Computed values

At the HSE level, a Ga vacancy with added H near the interface of amorphous SiO2 on amorphous InGaZnO4 (model 2) (a-InGaZnO4 side of interface 1, d = 2.4 Å) (remark: one site in one model; a metastable level; includes a wider rearrangement of the stack; its depth differs with its charge; this method missed its lab check) shows a transition level above valence band of amorphous InGaZnO4 (-1/-2) of 1.34 eV.